First-principles data

crystal	system	theory	min. d(N–Hf), adsorbate N to surface Hf [angstrom]	largest change in N-H bond length on adsorption [angstrom]
NH3 on the chlorinated monoclinic HfO2 (-111) surface (Cl: 2.3 terminal, 6.9 bridging per nm²)	intact molecule, surface coverage 0.76 nm^-2	r2SCAN+rVV10	2.47	0.008